First-principles data

## InGaZnO₄ in the amorphous phase, Ga atom (bonded to 4 O; 3.35 Å from the defect) at interstitial H (charge -1; as H on metal; nearest metals Zn at 1.6 Å, Zn at 1.8 Å, Ga at 2.6 Å, Zn at 2.7 Å and In at 3.2 Å)
r2SCAN results
remark: such values missed their lab check; a learned potential made the glass; usually not the lowest form at this charge
⁷¹Ga QCC (C_Q): -6.5 MHz
quadrupole asymmetry parameter η: 0.67

## a-In–Ga–Zn–O with cation ratio In:Ga:Zn = 2:1:2, Ga atom (neighbours O at 1.89, 1.90, 1.93 and 1.96 Å; H at 1.74 Å; nearest metal Zn at 2.78 Å; 1.74 Å from the defect) at interstitial H (charge -1; as H on metal; nearest metals Ga at 1.7 Å, Ga at 1.8 Å, In at 2.7 Å, Zn at 3.0 Å and Ga at 3.3 Å)
HSE06 on r2SCAN geometries results
remark: such values missed their lab check; a learned potential made the glass; usually not the lowest form at this charge
⁷¹Ga QCC (C_Q): 21.3 MHz
quadrupole asymmetry parameter η: 0.58